We ran HSE06 on r2SCAN+rVV10 geometries on polar orthorhombic (Pca21) ZrO2 with Mg on 9.38% of the cation sites and compensating vacancies on 4.69% of the O sites (stress-free, one quasi-random Zr29Mg3O61 cell, uniform polarization reversal with oxygen crossing the cation planes, through Pbcm) (remark: a more distorted form of the stress-free polar phase is lower) and found that its computed band-gap energy (at the transition state) is 4.66 eV. We ran rev-vdW-DF2//r2SCAN+rVV10 on Cl<sub>2</sub> adsorbed on α-cristobalite SiO<sub>2</sub>(101) with 2.4 –OSi(CH3)3 and 2.4 –OH per nm² (0.61 intact molecules per nm²) (remark: not checked against measurements; distant slab atoms move, so it may depend on the cell's size; one of several forms of this termination; at best metastable, as a reacted form is lower in r2SCAN+rVV10) and found that its electronic adsorption energy ΔE<sub>ads</sub>, exothermic negative is -0.35 eV. When a tantalum-on-gallium substitution in gallium mononitride (BTE-RTA, T = 300 K, q = +2, n<sub>def</sub> = 1e20 cm⁻³, carrier-phonon scattering not included) is calculated with HSE06 (partly with r2SCAN force constants) + T-matrix and Boltzmann transport (remark: the same calculation in r2SCAN missed its lab check on dopants that give free carriers; the defect's scattering is probably a little low; from a small supercell, whose images affect the defect strongly), the frequency at which the cumulative κ<sub>L</sub> reaches 50% of its total is 1.9 THz and the phonon MFP at 50% thermal conductivity accumulation is 810 nm. When H<sub>2</sub>SO<sub>4</sub>-mediated Si–O bond scission in the SiO<sub>2</sub> model cluster Si(OH)<sub>3</sub>-OSiH<sub>3</sub> in water (3 additional explicit water molecules, 1 M preassociated etchant, associative pathway) is calculated with ωB97M-V/SMD//B3LYP-D4 (remark: this method missed its lab check), the ΔG<sub>RC</sub> relative to isolated reactants (T = 25 °C) is 13.4 kJ/mol, the ΔG<sub>IM</sub> relative to the sum of the isolated reactants (adduct intermediate, T = 25 °C) is 61.2 kJ/mol, the free energy of the second transition state (Si–O bond breaking) relative to the isolated reactants at 25 °C is 65.8 kJ/mol and the Gibbs free energy of the product complex relative to the separated reactants at 25 °C is 37.7 kJ/mol. When an iron-on-silicon substitution in β-trisilicon tetranitride (charge -1, spin 5/2, about Cs symmetry, nucleus: N with 2 Si at 1.68 Å and 1 Fe at 1.90 Å, 1.9 Å from the atom with the most spin) is calculated with DD-PBE0 on HSE06 geometries, the ¹⁴N Fermi contact hyperfine constant is 5.53 MHz, the nitrogen-14 anisotropic hyperfine parameter (A∥ − a)/2 is -0.95 MHz, the ¹⁴N NQCC is -1.30 MHz and the atomic spin population (Voronoi partitioning) is 0.177 electrons. When the band of the wag of SiH2 bonded to two Si (mixed with the bend of SiH bonded to Cl and two Si; one mode per cell) at the reacting site before the step Cl* + H* → HCl(g) (with both atoms from the first of two neighbouring top atoms that aren't dimerised (SiH-Cl and SiH-H); each site atom also has an outer H) on Si (001) (2×1 phase, H-capped elsewhere) (simulation cell of 2.4 nm²) is calculated with r2SCAN+rVV10 (remark: not checked against measurements; this method's intensities are noisy on Si and Ge, and weak ones by twofold or more), the integrated IR absorption intensity per cell, polarised along the surface normal is 0.1 km/mol. We ran HSE06 ΔSCF on r2SCAN+rVV10 geometries on a C atom (bonded to 3 H and C; one of 4 alike) of gaseous (diisopropylamino)silane (SiH3(NiPr2)) (molecule in vacuo) and found that its C 1s binding energy (referenced to the vacuum level, calibrated to one measured line) is 290.33 eV and its C 1s binding energy shift relative to C bonded to 4 H in gas-phase CH<sub>4</sub> is -0.51 eV. When rutile-type TiO<sub>2</sub> with 1 Hf substituted for Ti per 8 formula units ((001) film biaxially strained by -2%, space group C2/m, indexed on the ideal rutile cell with a ≤ b) is calculated with PBEsol on r2SCAN+rVV10 geometries (remark: not checked against measurements), the ⟨Z*<sub>aa</sub>⟩ of O is -3.13 e, the mean oxygen dynamical effective charge along the b axis is -3.13 e and the mean O Born charge Z* parallel to the c axis is -3.66 e. When wurtzite AlN co-doped with Ca (16.7% of cation sites) and Zr (16.7% of cation sites) ((0001) film, +3% biaxial strain, one Al<sub>32</sub>Ca<sub>8</sub>Zr<sub>8</sub>N<sub>48</sub> SQS) is calculated with LDA (remark: the same calculation in r2SCAN+rVV10 missed its lab check), the k_t² is 30.3 %. When the initially bare NiSi(010) surface (Pnma, shortest axis b) at an adsorbed H coverage of 14.2 nm⁻² (cell area 1.13 nm²) is calculated with r2SCAN+rVV10 (remark: a rebuilt layer, which a real surface needn't reach; the starting surface has a lower form), the initial-state mean Bader charge of the surface nickel atoms that go on to bond 2 added H is -0.41 e, the mean net atomic charge (Bader) after modification, surface Ni with 2 added H neighbours is -0.30 e, the mean Ni–Si back-bond length before modification, for back bonds that stay intact, surface Ni bonded to 2 of the added H is 2.285 Å and the mean bond distance from surface Ni carrying 2 added H to its back-bonded Si neighbors, intact bonds, after modification is 2.286 Å. When the first intermediate in the aqueous cleavage of the Sc-O bond of Sc(OH)F(H2O)-OSc(OH)2(H2O) (a cluster model of Sc2O3) by HF2⁻ (3 further explicit waters, etchant at 1 mol/L, a path on which the metal first binds the new group; at this point: with the bond whole and a new group other than water on the metal) is calculated with B3LYP-D4/C-PCM, the Sc–O_LG distance (LG: leaving group) is 2.165 Å. We ran RPBE on a single Cu adatom on Cu(100) with Zr in a quarter of its top layer (remark: not checked against measurements; a lower route may have been missed; the adatom is metastable, as it's lower once it enters or rearranges the surface; the adatom is partly embedded, or the surface buckles under it; the added element's arrangement is assumed) and found that its lowest hopping diffusion barrier is 0.586 eV and its E<sub>a</sub> (exchange mechanism, adatom with surface atom) is 0.326 eV. When the reaction MoO2Cl2 → MoO2Cl* + Cl* at a full inhibitor layer of ethanol (bound by EtOH → C2H5O* + ½ H2; 5.9 per nm²) on bare Mo(110) surface (1.54 nm² supercell, gas pressure 10 Pa) is calculated with transition-state theory on rev-vdW-DF2//r2SCAN+rVV10 (remark: not checked against measurements; from a constrained structure, not a true saddle; the adsorbed precursor is ionized, so this holds only at about one per cell; the inhibitors move aside, over an unknown barrier; the top may be a constrained point on the way into the layer; with estimated vibrations), the base-10 logarithm of the per-site net rate in s⁻¹ at 250 °C, assuming no competing reactions is 3.4, the base-10 logarithm of the per-site net rate in s⁻¹ at 400 °C, assuming no competing reactions is 2.5 and the base-10 logarithm of the per-site net rate in s⁻¹ at 550 °C, assuming no competing reactions is 1.1. We ran harmonic transition-state theory on r2SCAN+rVV10//rev-vdW-DF2 on the reaction BBB* → B2* + B* on Ru/Si-terminated CsCl-type RuSi(110) (remark: the same calculation in rev-vdW-DF2 missed its lab check on barriers; the saddle has no imaginary mode on a rigid slab; the surface itself rearranges) and found that its log10 of the reverse reaction rate per site in s⁻¹ at unit coverages and 300 °C is 4.4. We ran r²SCAN on polar orthorhombic Hf<sub>0.5</sub>Zr<sub>0.5</sub>O<sub>2</sub> (space group Pca2_1) with 6.25% of the cations replaced by Sc and 6.25% by Ta (stress-free, one Hf<sub>14</sub>Zr<sub>14</sub>Sc<sub>2</sub>Ta<sub>2</sub>O<sub>64</sub> SQS, monodomain, 1 = long axis, 3 = polarization direction with fluorite as the nonpolar reference) (remark: not checked against measurements) and found that its 33 component of the piezoelectric stress tensor e is -1.38 C/m2, its 31 component of the piezoelectric stress tensor e is -2.07 C/m2, its 32 component of the piezoelectric stress tensor e is -1.67 C/m2, its 15 component of the piezoelectric stress tensor e is -0.34 C/m2 and its 24 component of the piezoelectric stress tensor e is 0.67 C/m2. We ran r2SCAN+rVV10 on perovskite-phase CaTiO<sub>3</sub> with Y occupying 3 of the Ca sites and Al occupying 3 of the Ti sites in 8 formula units (SG P1, 1 SQS cell, unstressed, pc axes a ≤ b ≤ c) (remark: this method missed its lab check; the perovskite cell's tilts and polarity may come from its cation order; the cell is polar, so this may be a frozen ferroelectric's response) and found that its soft-mode frequency ω<sub>s</sub> in the a direction is 121 cm^-1, its wavenumber of the soft transverse optical phonon polarised along b is 130 cm^-1, its soft phonon frequency for polarization along c is 159 cm^-1, its fraction of the a-axis ionic permittivity due to the soft mode is 0.23, its b-axis soft-mode contribution normalized to the b-axis ionic dielectric constant is 0.16 and its c-axis soft-mode contribution normalized to the c-axis ionic dielectric constant is 0.13. We ran transition-state theory on HSE06-D3(BJ)//r2SCAN+rVV10 on the reaction H* + H* → H2(g) (recombinative desorption) at neighbouring atoms of two dimers in one row (Si-H and Si-H) on Si<sub>0.5</sub>Ge<sub>0.5</sub>(001) 2×1, H-covered, strained to Si, −2.0% (surface supercell of 2.36 nm²) (remark: r2SCAN+rVV10 missed its lab check on barriers; one random arrangement of the alloy) and found that its log10 of the rate coefficient for crossing the barrier, in s⁻¹, at 400 °C is -3.0, its log10 of the rate coefficient for crossing the barrier, in s⁻¹, at 600 °C is 1.0, its log10 of the rate coefficient for crossing the barrier, in s⁻¹, at 800 °C is 3.5 and its log10 of the rate coefficient for crossing the barrier, in s⁻¹, at 1000 °C is 5.3. When an In atom (bonded to 6 O at 2.09 to 2.27 Å) in a-In<sub>2</sub>O<sub>3</sub> (quenched, defect-free, sample ID 4) is calculated with LAK on r2SCAN geometries (remark: such values missed their lab check, which had only other elements; a learned potential made the glass), the ¹¹⁵In quadrupolar coupling constant C_Q is 175 MHz. We ran ωB97X-D3(BJ) on gaseous Mo(C4H6)(CO)2⁺ (doublet, cation of: (butadiene)dicarbonylmolybdenum) (remark: a ground state's spin is unsure) and found that its zero-point energy is 2.857 eV. We ran B2GP-PLYP-D3(BJ)//ωB97X-D3(BJ) on the gas-phase dissociative ionization e⁻ + WCl5(SMe) → WCl5 + SMe⁺ + 2 e⁻ (remark: not checked against measurements) and found that its thermochemical onset at 0 K is 10.90 eV. We ran r²SCAN on an In atom (bonded to 5 O; 2.73 Å from the defect) at interstitial H (charge +1; as a hydroxyl; nearest metals In at 2.6 Å, In at 2.7 Å, In at 2.7 Å, Zn at 2.7 Å and Zn at 3.6 Å) in low-density a-InGaZnO<sub>4</sub> (ρ = 5.24 g/cm³) (remark: such values missed their lab check, which had only other elements; a learned potential made the glass) and found that its ¹¹⁵In quadrupolar coupling constant C_Q is 202 MHz and its EFG asymmetry parameter η is 0.61. We ran ωB97M-V//ωB97X-D3(BJ) on the gas-phase release of a singly charged chlorine cation from CuCl(OH<sub>2</sub>)⁺ to form Cu(OH<sub>2</sub>) (remark: not checked against measurements; the double hybrid and the other functionals disagree) and found that its dissociation energy at 0 K is 8.70 eV. We ran ωB97M-V//ωB97X-D3(BJ) on gaseous Zn(dmae)2 (name: bis(2-dimethylaminoethoxo)zinc) and found that its proportion of O 2p character in the vertically ionised molecular orbital is 74 %, its proportion of H 1s character in the vertically ionised molecular orbital is 12 %, its proportion of C 2p character in the vertically ionised molecular orbital is 5 %, its proportion of N 2p character in the vertically ionised molecular orbital is 4 % and its r<sub>rms</sub> of the orbital vacated on vertical ionisation is 1.9 Å. When a C atom (bonded to 2 H and 2 C; one of 2 alike) of intact adsorbed BuSH on bare NiAl(110) (coverage 1.08 per nm²) is calculated with r2SCAN ΔSCF on r2SCAN+rVV10 geometries (remark: not checked against measurements), the initial-state part of the C 1s shift (relative to C bonded to 2 H and 2 C in gaseous BuSH, 1.52 and 1.53 Å from its heavy neighbours, after adding the adsorbate-free surface's work function) is 0.83 eV. When the etch step HBr(g) → Br (on 1 Ir) + H (on 1 O) (HBr splitting its H-Br bond, starting over Ir and O) on Ir(111), with a quarter layer of O in fcc hollows (2×2) (cell area 1.02 nm²) is calculated with rev-vdW-DF2//r2SCAN+rVV10 (remark: not checked against measurements), the E<sub>ads</sub> of the reactant prior to reaction (more negative = stronger binding) is -0.63 eV and the energy change from the separated reactants to the product is -1.29 eV. When the reaction O-[C3H9Si]* + Hf(MeCp)2Me2 → O-Hf(MeCp)2Me* + [C3H9Si]Me (Hf(MeCp)2Me2 = dimethylbis(methylcyclopentadienyl)hafnium) at a full inhibitor layer of (dimethylamino)trimethylsilane (bound by SiMe3(NMe2) + H* → SiC3H9* + C2H7N; 2.5 per nm²), less one molecule per cell, on amorphous HfO<sub>2</sub> with 6.7 OH/nm² (supercell area of 1.19 nm²) is calculated with rev-vdW-DF2//r2SCAN+rVV10 (remark: not checked against measurements; one patch of a glass that a learned potential made), the E(adsorbed products) − E(separated reactants) is 0.31 eV and the E(separated products) − E(separated reactants) is -1.02 eV. We ran ωB97M-V//ωB97X-D3(BJ) on the gas-phase dissociation GeH3(iPr)⁺ → GeH3⁺ + iPr (remark: not checked against measurements) and found that its dissociation energy at 0 K is 1.94 eV. When the reaction O-H* + SiMe3(NMe2) → O-SiMe3* + HNMe2 (first ligand exchange) on hydroxylated β-Ga2O3(010), with 5.8 terminal OH and 5.8 bridging OH per nm² (1.37 nm² cell) is calculated with RPBE//r2SCAN+rVV10 (remark: not checked against measurements), the adsorption energy before reaction, E(adsorbed) − E(separated) is 0.11 eV and the E(separated products) − E(separated reactants) is -0.41 eV. When a Si dangling bond (backed by two N and one O) near the interface of SiO2 on Si3N4 (0.7 Å deep in a-Si<sub>3</sub>N<sub>4</sub>, measured from interface 2) is calculated with TASK (remark: one site in one model; shallow levels aren't counted; its depth differs with its charge), the stable charge state q at E<sub>F</sub> = E<sub>V</sub> (amorphous Si<sub>3</sub>N<sub>4</sub>) is 1 e and the stable charge q with the Fermi energy at the amorphous Si<sub>3</sub>N<sub>4</sub> conduction-band edge is -1 e. When the formation of the weakly bound complex SnH<sub>2</sub>⁺ plus free C<sub>2</sub>H<sub>4</sub> and 2 outgoing electrons by electron impact on gas-phase SnH<sub>2</sub>(C<sub>2</sub>H<sub>4</sub>) is calculated with B2GP-PLYP-D3(BJ)//ωB97X-D3(BJ) (remark: not checked against measurements), the thermochemical onset at 0 K is 8.19 eV. We ran HSE06 (partly with r2SCAN force constants) + T-matrix and Boltzmann transport on an interstitial hydrogen atom in c-boron monoarsenide (BTE-RTA, T = 300 K, q = -1, n<sub>def</sub> = 1e20 cm⁻³, carrier-phonon scattering not included) (remark: the same calculation in r2SCAN missed its lab check on dopants that give free carriers; from a small supercell, whose images affect the defect strongly) and found that its frequency at which the cumulative κ<sub>L</sub> reaches 50% of its total is 3.5 THz and its phonon MFP at 50% thermal conductivity accumulation is 250 nm. When the gas-phase reaction [Ga(NCO)3]2 → 2 Ga(NCO)3 is calculated with a collision-limit estimate on r2SCAN-D4//PBE0-D3(BJ) (remark: not checked against measurements), the log10(k∞,max/s⁻¹) at 200 °C is 1.7, the log10(k∞,max/s⁻¹) at 300 °C is 4.7 and the log10(k∞,max/s⁻¹) at 400 °C is 6.7.